| compound | symmetry | case | method | remark | result |
|---|---|---|---|---|---|
| Ga2AlN3 | P3m1 | P3m1 order with 33% unlike pairs | DFT (PBEsol) | - | atomic volume 11.1 Å³/atom |
| YAs3O8 | Cm | - | DFT-LDA | doubtful: it includes the strain energy of another functional's geometry | E_form -1.85 eV per atom |
| Fe2CoMn | R3m | - | LAK | - | magnetic moment per atom 2.56 Bohr magnetons per atom |
| HfTi2SiO8 | Pmmm | at 7.5 GPa | DFT (r2SCAN) | - | lattice constant a 2.941 Å; cell parameter along the b axis 6.391 Å; unit-cell edge length c 6.436 Å; mass per unit volume 5.907 g/cm³; avg. NN distance rNN 1.884 Å; d_min(Ti–first shell) 1.877 Å |